First-principles data

crystal & case & functional & remark & Arrhenius activation energy of the reaction from the adsorbed state at 250 °C [eV] & base-10 logarithm of the unimolecular rate constant from the adsorbed state in s⁻¹ at 250 °C & log10(k_rev/s⁻¹) at 250 °C & log10 of the probability of reaction per gas-surface collision at 250 °C \\
\hline
amorphous Si3N4 with 4.3 NH2 and 4.3 NH per 100 Å² of surface & reaction N-H* + HfCp(NMe2)3 → N-Hf(C5H5)(NMe2)2* + HNMe2 (HfCp(NMe2)3 = (cyclopentadienyl)tris(dimethylamido)hafnium) at a full inhibitor layer of butanal (bound by butanal → C4H8O*; 0.9 per nm²), surface cell area 1.16 nm², p = 10 Pa & transition-state theory on HSE06-D3(BJ)//r²SCAN+rVV10 & not checked against measurements; its edge-sharing tetrahedra may be unusually reactive; one patch of a glass that a learned potential made; the slab has a lower form; with estimated vibrations & 0.72 & 4.1 & 8.6 & -3.8 \\